First-principles data

Compound & Space group & System & Functional & Remark & Result \\
\hline
t-HfO2 & - & substitutional Sn on the Hf site (Sn_Hf) & HSE06 & a further charge may be stable & highest stable charge 0.00 e; lowest stable charge -2 e \\
antiferroelectric PbZrO3 & - & substitutional Hf on the Pb site (Hf_Pb), Wyckoff site 4g, coordinated by 4 O atoms, average bond length 2.50 Å & HSE06 & a further charge may be stable & highest stable charge 2 e; lowest stable charge -1 e \\
cubic ordered Ga0.75Al0.25P & P-43m, #215 & substitutional I on the P site (I_P), ordered alloy & r2SCAN with HSE06 band edges & a further charge may be stable & highest stable charge 2 e; lowest stable charge 0.00 e \\
Al8SbAs7 & F-43m & Br on As's site, an ordered alloy, on the 24g site with 4 Al neighbours at a mean 2.47 Å & DD-RSH-CAM & - & highest stable charge 2 e; lowest stable charge 0.00 e \\
InAl3P4 & P-43m & Zr on Al's site, an ordered alloy & r2SCAN with HSE06 band edges & a further charge may be stable; this method missed its lab check & highest stable charge 1 e; lowest stable charge 0.00 e \\
inverse spinel Zn2SnO4 & P4122, #91 & substitutional Re on the Zn site (Re_Zn), substitutional site 4a, coordination number 6 with O ligands, mean bond length at the site 2.13 Å & DD-RSH-CAM & the carriers may be the host's own; a charge may not be stable; a further charge may be stable & highest stable charge 5 e \\
orthorhombic Ta3N5 & Cmcm, #63 & substitutional Bi on the Ta site (Bi_Ta), 4c Wyckoff site, 6 N neighbors, mean distance 2.08 Å & DD-RSH-CAM & - & highest stable charge 4 e; lowest stable charge -2 e \\
wurtzite BeO & P63mc & interstitial Cr & HSE06 & a lower state may be missing; a further charge may be stable; this method missed its lab check & highest stable charge 3 e; lowest stable charge -4 e \\